First-principles data

[HSE06] Ti2MnFeIr2Al2 (P-4m2): cell volume per atom = 13 Å³ per atom
[LDA] tetragonal AgAl₂Se₄ (P4̄2m): bulk modulus B0 = 44 GPa
[HSE06] orthorhombic CoAl₂SO₈ (Cmmm), ε_biax = -1.6% in the (001) plane: d_max from Al to its first coordination shell = 1.965 angstrom, strain perpendicular to the (001) plane = 0.718 %
[HSE06+D3(BJ)] monoclinic TiAsS₄ (P2/m): near-Fermi-level density of states (DOS, window half-width ≈ 0.2 eV) = 0.220 states/eV per atom
[PBEsol] tetragonal ScPt₅P (P4/mmm): formation energy = -0.9 eV per atom
[SevenNet-l3i5 (machine-learned potential)] orthorhombic W₅CoRu₅Pt (Imm2): formation energy = 0.0 eV per atom
[PBEsol] rhombohedral SbAlO₃ (R3m): cell volume per atom = 11 Å³ per atom
[HSE06] Ag (Fm-3m), +1.5% biaxial strain in the (111) plane, other dimensions held: near-Fermi-level density of states (DOS, window half-width ≈ 0.2 eV) = 0.243 states/eV per atom, mean Fermi velocity ⟨vF⟩ = 15.95 10⁵ m/s, strain energy Es = 3.859 meV atom⁻¹, mean in-plane stress (negative in compression) = 2.353 GPa
[rev-vdW-DF2] monoclinic Ge₅Se₂I₆ (C2/m): theoretical minimum direct band gap = 1.329 eV
[r2SCAN] hexagonal ZrPdGe (P6̄m2): D_calc = 8.684 g/cm^3, average nearest-neighbor distance ⟨dNN⟩ = 2.661 angstrom, a-axis lattice constant = 4.345 angstrom, c = 3.161 angstrom, minimum Pd–neighbor distance d_min = 2.509 angstrom
[SevenNet-l3i5 (machine-learned potential)] CdSnAs2 (Ama2): cell volume per atom = 30 Å³ per atom
[AM05] trigonal La₆Co₂Pd (P3̄1m), P3̄1m-type order, 33% pairs of dissimilar atoms (remark: doubtful: it includes the strain energy of another functional's geometry): formation energy = -0.1 eV per atom